Computed values

## ThPt$_2$Si$_2$ (space group P4/nmm, No. 129), under biaxial strain of -3% in the (001) plane
r2SCAN meta-GGA results
strain component in the direction normal to (001): 3.898 %

## SnAsF (space group P3m1, No. 156)
optB88-vdW results
atomic volume: 23 Å³ per atom